Computed values

Compound & Space group & System & Functional & Remark & γ_surf [J/m²] \\
\hline
Nb3TaN4(11-20) & #187 & 7.4 Å thick film & DFT-r2SCAN & doubtful: it includes the strain energy of another functional's geometry & 2.75 \\